First-principles data

gaseous BHF⁻, singlet, anion of: fluorohydridoboron by ωB97X-D3(BJ) => zero-point vibrational energy 0.251 eV
zinc-blende GaAs (F-43m), O on As's site, charge 0, spin 1/2, about C3v symmetry, nucleus: Ga with 3 As at 2.46 Å, with the most spin by DD-PBE0 on HSE06 geometries (remark: this charge is never the stable one; the isotropic part lacks core polarization) => isotropic hyperfine parameter a(⁶⁹Ga) 1441 MHz, ⁶⁹Ga anisotropic hyperfine parameter b (A∥ = a + 2b) 66.1 MHz
gaseous AlBr, name: aluminium monobromide by ωB97M-V//ωB97X-D3(BJ) => Al 3s contribution to the orbital from which the electron is removed in vertical ionisation 54 %, Br 4p contribution to the orbital from which the electron is removed in vertical ionisation 30 %, Al 3p contribution to the orbital from which the electron is removed in vertical ionisation 13 %, r_rms of the orbital vacated on vertical ionisation 1.9 angstrom
amorphous Ga-Zn oxide (Ga:Zn = 1:5), O atom (bonded to 1 Ga and 2 Zn; 2.75 Å from the defect) at interstitial H (charge -1; as a hydroxyl; nearest metals Zn at 2.4 Å, Zn at 2.4 Å, Zn at 2.6 Å, Zn at 2.6 Å and Zn at 3.3 Å) by HSE06 on r2SCAN geometries (remark: such values missed their lab check; a learned potential made the glass; it may ionize in a larger cell; metals trap two of the electrons, and in HSE06 such forms are almost never as stable as charge +1; includes a lasting rearrangement of the glass) => ¹⁷O quadrupolar coupling constant C_Q 4.14 MHz
CH₃ on F-terminated monoclinic HfO₂(-111), 18.3 F per nm², coverage 0.76 per nm², intact by ωB97M-V//r2SCAN+rVV10 (remark: not checked against measurements; the surface is metastable, as it has a lower form) => E_ad (negative values indicate attraction to the surface) -0.33 eV
F on Se's site beside a vacancy of Se across the layer in free-standing monolayer 2H-WSe2 by dielectric-dependent range-separated hybrid r2SCAN (remark: such values missed their lab check) => (0/+) defect level above the top of the valence band 1.02 eV, (0/+) defect level below the bottom of the conduction band 1.55 eV, (+1/0) charge transition level relative to the vacuum level -4.74 eV, (-/0) defect level above the top of the valence band 1.99 eV, (-/0) defect level below the bottom of the conduction band 0.58 eV, (0/-1) charge transition level relative to the vacuum level -3.77 eV
rs-AlN with 12.5% Ge and 4.17% charge-compensating vacancies on the cation sites, stress-free, one quasi-random Al40Ge6N48 cell by LDA (remark: the same calculation in HSE06 missed its lab check) => calculated band gap (counting any defect levels) 2.6 eV
wurtzite AlN (P63mc), Cd on Al's site, net spin 1 μB at charge 0 and 0 μB at charge -1 by DD-r2SCAN (remark: such values missed their lab check) => Franck–Condon relaxation energy in charge state 0 after a vertical transition from charge state -1 0.61 eV, mean number of phonons emitted (Huang–Rhys factor) on relaxing in charge state 0 from the charge -1 geometry 12, ħω_eff, charge state q = 0, along the 0/-1 configuration coordinate 38 meV, Franck–Condon relaxation energy in charge state -1 after a vertical transition from charge state 0 0.70 eV, mean number of phonons emitted (Huang–Rhys factor) on relaxing in charge state -1 from the charge 0 geometry 13, ħω_eff, charge state q = -1, along the 0/-1 configuration coordinate 43 meV
P63mc phase of ZnO incorporating 2.6×10²¹ Si atoms per cm³ in place of 6.25% of its Zn atoms, periodic array of neutral dopants, at the undoped r2SCAN lattice, no spin-orbit coupling by r2SCAN (remark: the same calculation in HSE06 missed its lab check; the Fermi level is uncertain) => E_F relative to the VB edge 3.225 eV, increase in the optical absorption threshold energy 2.338 eV
amorphous mixed oxide of indium, gallium and zinc in the atomic proportions 1:1:4, O atom (bonded to 1 In, 1 Ga and 1 Zn; to 2 In, 1 Ga and 1 Zn without the defect; 3.04 Å from the defect) at an O vacancy holding two H (charge 0; as two H on metals; the missing O was bonded to 1 Ga and 2 Zn; nearest metals Zn at 1.8 Å, Zn at 1.9 Å, Ga at 2.4 Å, Zn at 3.3 Å and Ga at 3.3 Å) by LAK on r2SCAN geometries (remark: such values missed their lab check; a learned potential made the glass) => ¹⁷O quadrupolar coupling constant C_Q 4.03 MHz
Ag_Zr in a-Cu₅₀Zr₅₀, mean over sites by RPBE on r2SCAN geometries (remark: not checked against measurements; a learned potential made the glass; only 1 site gave a value; sites were chosen for an easy hop of the host's atom) => dopant–vacancy pair binding energy, adjacent Zr vacancy, positive if attractive -0.07 eV, E_m into a neighbouring V_Zr 0.52 eV
amorphous InGaZnO4 (cooled at 3 K/ps), O atom (bonded to 1 Ga and 3 Zn; 3.31 Å from the defect) at an O vacancy holding one H (charge -1; as H on metal; the missing O was bonded to 2 Ga and 1 Zn; nearest metals Zn at 1.4 Å, Ga at 1.4 Å, Ga at 2.0 Å, Zn at 3.4 Å and Zn at 3.7 Å) by HSE06 on r2SCAN geometries (remark: such values missed their lab check; a learned potential made the glass; it may ionize in a larger cell; metals trap two of the electrons, and in HSE06 such forms are almost never as stable as charge +1) => ¹⁷O quadrupolar coupling constant C_Q -2.86 MHz